iridium oxide (P42/mnm), rutile-type structure, in tension along [110], other stresses relaxed / r2SCAN / d(Ir–O) of the most stretched bond at tensile strain ε = 0% 1.958 angstrom / d(Ir–O) of the most stretched bond at tensile strain ε = 1% 1.974 angstrom / d(Ir–O) of the most stretched bond at tensile strain ε = 2.5% 1.997 angstrom / d(Ir–O) of the most stretched bond at tensile strain ε = 5% 2.038 angstrom / d(Ir–O) of the most stretched bond at tensile strain ε = 7.5% 2.084 angstrom / d(Ir–O) of the most stretched bond at tensile strain ε = 10% 2.136 angstrom